Simulation summary

When the (210) surface plane of tin(II) tetraborate (space group Pmn2_1) is calculated with r2SCAN, the surface energy is 0.8 J/m².
When the (1-10) surface plane of AuO6Sc3 (space group P-1) is calculated with r2SCAN+rVV10, the surface energy is 1.3 J/m².